With r²SCAN+rVV10, we obtain for a surface Al atom (bonded to 6 Ru and 2 Al, and to O of the adsorbate; 0.2 Å above the adsorbate-free surface's top heavy atom) beside reacted AlMe2(OiPr) (split into C4H10AlO (on Al and Ru) and CH3 (on Ru)) on bare RuAl(110) (coverage 1.00 per nm²) (remark: other products may be lower) a minimum bond distance r_min(Al–Ru) of 2.60 Å, a distance from Al to its farthest bonded Ru neighbor of 2.68 Å, a shortest Al–Al bond length of 2.98 Å, a longest Al–Al bond length of 3.00 Å and a bond length between surface Al and adsorbate O of 1.94 Å.